Compound	Space group	System	Theory	Remark	Average outward movement of the atoms coordinating the defect site [angstrom]	max. displacement of host atoms [angstrom]
CoAl2TeO8	Cmmm	neutral Co-on-Al antisite, 24-atom cell	r²SCAN	-	0.001	0.021
Na2NiVF7	No. 74	neutral antisite vanadium on the Ni sublattice, 44-site supercell	HSE	not the ground state	0.049	0.082
Sc4S3	No. 65	neutral S vacancy defect (site 1 of 2), 28-site supercell	r²SCAN	-	-0.042	0.171
Sn2Si5C6Ge	No. 1	neutral antisite Si on the Sn sublattice (next to 2 C), 28-site supercell	r²SCAN	-	-0.214	0.222
Pt9Cu3B5	No. 189	neutral antisite B on the Pt sublattice (3-fold site), 34-site supercell	r²SCAN	-	-0.610	0.930
Ti3Rh4Au	No. 166	neutral Rh vacancy defect (14-fold site), 32-site supercell	r²SCAN	-	-0.038	0.137
MgFe6Ge6	P6/mmm	neutral Fe-on-Ge antisite (site 2 of 3), 39-atom cell	r²SCAN	-	0.032	0.109
ordered W0.25Mo0.75Ru3	No. 187	neutral antisite Mo on the Ru sublattice (next to 3 Mo, 8 Ru and 1 W), 48-site supercell	r²SCAN	-	0.022	0.109
RhPt2Zn	No. 65	neutral antisite Zn on the Pt sublattice, 32-site supercell	r²SCAN	-	-0.015	0.111
Hf3Ni4Si4	No. 71	neutral Hf vacancy defect (12-fold site), 33-site supercell	r²SCAN	-	-0.039	0.149
InAlB2N4	No. 25	neutral Al vacancy defect, 32-site supercell	r²SCAN	-	-0.056	0.533
A-site-ordered perovskite CaCu3Mn4O12	-	neutral Cu vacancy defect, 40-site supercell	r²SCAN	doubtful	0.062	0.073